Compound, Symmetry, Case, Theory, Remark, Result
CrFeCo4Si2, P4/mmm, -, r2SCAN, -, shear modulus 125 GPa; Young's modulus 319 GPa
Y8HfN8F2, R-3m, -, r2SCAN+rVV10, -, shear modulus 103 GPa; Young's modulus 250 GPa
Ca3CdO4, P4/mmm, -, QSGW with the vertex, -, band gap by QSGW with the vertex 4.42 eV; least direct gap by QSGW with the vertex 5.26 eV
KNaNb2Te4, Pnnm, -, HSE06, -, calculated least direct gap 0.88 eV; calculated band gap with spin-orbit coupling 0.76 eV
Sc9Ti11Si12, P-62m, -, r2SCAN, -, density 3.85 g/cm³; energy above competing phases 20 meV/atom; cohesive energy 5.28 eV/atom; states at Fermi level 0.46 per eV per atom
(012)-oriented Y8Al3AsO19 surface, P21, -, r2SCAN, may be polar, surface energy 1.5 J/m²
Ti13Se8S18, P-3m1, -, r2SCAN+rVV10, -, volume 20 Å³ per atom
Lu2ZnSe4, Pnma, -, r2SCAN, -, density 6.69 g/cm³; energy above competing phases 24 meV/atom; cohesive energy 4.61 eV/atom
(101)-oriented BaAg5Al7 surface, Imm2, -, r2SCAN, -, surface energy 0.8 J/m²
TmHfN2, R-3m, -, PBEsol, -, bulk modulus 237 GPa
Sn5GeO12, Pmmm, -, r2SCAN+rVV10, -, calculated band gap 1.4 eV
(10-11)-oriented Ac3O4 surface, P-31m, -, r2SCAN, may be polar, surface energy 0.8 J/m²
LiIr, P-6m2, -, r2SCAN, -, net moment 0.0 μB per atom
ThAl4C4, P2/m, -, r2SCAN, -, energy of formation -0.2 eV per atom
AgCuAl2Te4, I-4, -, r2SCAN, -, energy of formation -0.4 eV per atom
BaNb2O4, Pbcm, H interstitial, "r2SCAN, against HSE06's band edges", -, formation energy of interstitial H⁺ at the valence-band top 1.66 eV